DFT results

Br2Cs2I4NaRh in C2/m, No. 12 by DFT (PBEsol) -> formation energy per atom -1.23 eV per atom
Ag2BeGeS4 in I-4, No. 82 by mBEEF -> effective mass of electrons 0.26 mₑ
C4Mo2SiTi in P3m1, No. 156 by hybrid DFT (HSE06) -> lowest optical phonon frequency at Γ (imaginary shown as negative) 117.3 cm⁻¹
Ag3Ga in Pm-3m, -1.6% biaxial strain in the (111) plane by hybrid DFT (HSE06) -> lowest optical phonon frequency at Γ (imaginary shown as negative) 85.18 cm⁻¹
HfSn2S4Se2 in Cm by PET-OMAD-S+D3(BJ) (machine-learned potential) (remark: without LO-TO splitting) -> highest phonon wavenumber at q = 0 (without LO–TO splitting) 325 cm⁻¹
AlAs7Ga5In in R3m, No. 160 by DFT (r2SCAN) -> formation energy per atom -0.46 eV per atom
IrRuW2 in Cmmm, No. 65 by DFT (r2SCAN) -> formation energy per atom -0.11 eV per atom
IrNiSnTi in I-4m2, No. 119 by DFT (PBEsol) -> stiffness matrix element C44 79.92 GPa, largest atomic spin magnetic moment 0.457 Bohr magnetons, Hill-averaged Poisson ratio 0.363, aggregate compressional wave velocity V_P 4.893 km s⁻¹, transverse wave speed c_T in a polycrystalline solid 2.268 km s⁻¹, Debye temperature from elastic wave velocities 309.3 K
AgCo4Ta in F-43m, No. 216 by optB86b-vdW -> electronic DOS in a window of about ±0.2 eV centered on the Fermi energy 1.424 states/eV per atom, spin polarization near the Fermi level -55.48 %, largest atomic spin magnetic moment 0.802 Bohr magnetons
Cl2CuK in R-3m, No. 166 by WC -> calculated E_g^dir 3.515 eV
zirconium germanate in Cmmm, No. 65 by r2SCAN+D3(BJ)-ATM -> largest normal-mode wavenumber at the simulation cell's Brillouin-zone center 811.2 cm⁻¹
D019 SnTi3 in P63/mmc, No. 194 by TM (remark: doubtful: it includes the strain energy of another functional's geometry) -> formation energy per atom -0.41 eV per atom
IrIn2 in Fm-3m by DFT (r2SCAN) -> λ 0.348, electron mean free path λ (300 K) 14.30 nm
In2GaAlAs4 in Pm by DFT (PBEsol) -> largest normal-mode wavenumber at the simulation cell's Brillouin-zone center 343.8 cm⁻¹, In3AlAs4–Ga3AlAs4 mixing energy (Amm2 endmembers as reference) 16.66 meV per atom
Cl6Fr2In3Tl in Amm2, No. 38 by DFT (PBEsol) -> formation energy per atom -1.16 eV per atom
mazorite (Ba3O8P2), +2.25% shear strain between [1-100] and [11-20] by AM05 -> ΔE vs. the undeformed cell 0.826 meV per atom, shear component of the stress tensor 0.812 GPa
Hf2RuNi in P4/mmm by DFT (PBEsol) -> stiffness matrix element C13 136.7 GPa, stiffness matrix element C33 257.8 GPa, stiffness matrix element C44 66.10 GPa, Drude ħω_p (rms average over x, y and z) 5.057 eV, in-plane Drude plasma frequency 4.664 eV, c-axis unscreened plasma energy 5.765 eV
Co3RuY2 in R-3m, No. 166, on the lattice of Sc2RuCo3 by MACE-MPA-0 (machine-learned potential) -> lowest optical phonon frequency at Γ (imaginary shown as negative) 110.0 cm⁻¹
Al3MnOs2 in Cmmm, No. 65 by DFT (PBEsol) -> B_0 199 GPa
Br2Cl2Cs2Pb in I4/mmm, No. 139 by DFT (PBEsol) (remark: without LO-TO splitting) -> highest phonon wavenumber at q = 0 (without LO–TO splitting) 148 cm⁻¹
LiO4ScZn2 in I-42m, No. 121 by DFT (r2SCAN) -> lowest optical phonon frequency at Γ (imaginary shown as negative) 151.8 cm⁻¹, relative permittivity ε_r (electronic contribution, averaged over directions) 3.667, n_avg (long-wavelength limit, mean over directions) 1.915, birefringence (n_e − n_o) 0.032
BaPtZn in P63/mmc, No. 194 by PET-OMat-S (machine-learned potential) -> lowest optical phonon frequency at Γ (imaginary shown as negative) 45.05 cm⁻¹
CoIr3Nb4 in I4/mmm, No. 139 by MACE-MPA-0 (machine-learned potential) -> V/N 15.7 Å3/atom
As4Ga2In3Sb in R3m, No. 160, -1% biaxial strain in the (0001) plane by DFT (r2SCAN) -> V/N 27.1 Å3/atom
cesium tin iodide in I4/mcm, No. 140 by WC -> calculated energy band gap 0.48 eV
As2CrHf in P-3m1, No. 164 by PET-OMat-S (machine-learned potential) -> polycrystalline shear modulus in the Voigt-Reuss-Hill approximation 66.49 GPa, Young's modulus E in the Hill approximation 164.2 GPa, stiffness matrix element C11 159.7 GPa, stiffness matrix element C12 58.35 GPa, stiffness matrix element C13 80.91 GPa, stiffness matrix element C33 173.2 GPa
GeMgPdPt in Pmmm, No. 47 by DFT (r2SCAN) -> length of lattice vector a 3.472 angstrom, b-axis lattice constant 4.143 angstrom, lattice constant c 4.232 angstrom, D_calc 10.87 g/cm^3, mean nearest-neighbor separation 2.703 angstrom
AlFe2Ga3O8 in R-3m, No. 166 by DFT (PBEsol) (remark: not the ground state) -> stiffness matrix element C13 120.8 GPa, stiffness matrix element C33 305.9 GPa, stiffness matrix element C44 62.06 GPa, largest atomic spin magnetic moment 3.285 Bohr magnetons, Hill-averaged Poisson ratio 0.336, aggregate compressional wave velocity V_P 7.151 km s⁻¹
Ga2PtRhTi2 in P-6m2, No. 187, +1.6% biaxial strain in the (0001) plane by BLYP -> V/N 16.2 Å3/atom
Se3Te2Zn5 in R3m, No. 160 by optB86b-vdW (remark: doubtful: it includes the strain energy of another functional's geometry) -> formation energy per atom -0.54 eV per atom
cesium nitrite in Amm2, No. 38 by HSEsol -> calculated energy band gap 4.22 eV
LiNbPtZn in F-43m by PET-OMat-S (machine-learned potential) -> lowest optical phonon frequency at Γ (imaginary shown as negative) 170.1 cm⁻¹